Formula  Space group  Functional  μ_0M (r2SCAN) [T]
CsRuCl6  R-3m  DFT-r2SCAN  0.00
Sr2CrOsO6  #148  DFT-r2SCAN  0.00
Y2Co3Ni  R-3m  DFT-r2SCAN  0.39
TlFe(SeO4)2  #150  DFT-r2SCAN  0.31
LiMnWCl6  P312  DFT-r2SCAN  0.00
Sr2MnI2F4  #139  DFT-r2SCAN  0.00
Ta2MnFe  #123  DFT-r2SCAN  0.18
cubic perovskite RbMnF3  -  DFT-r2SCAN  0.00
MnNi  #62  DFT-r2SCAN  0.00
Cr3SBr7  P3m1  DFT-r2SCAN  0.39
Rb2MnBr4  #123  DFT-r2SCAN  0.00
MnPSe3  #148  DFT-r2SCAN  0.00